Computed values

- La2Al2S (R-3m): DFT-HSE06 formation energy per atom -1.28 eV atom⁻¹